According to BLYP, a neutral Y vacancy in YSc3Al2N6 in P-3m1 (48-atom cell) (remark: doubtful: the moment doesn't fit the electron count, so bands are partly filled on this k-mesh) has a net μ_spin per cell of 1.883 Bohr magnetons and a largest local spin magnetic moment μ_spin of 0.220 Bohr magnetons.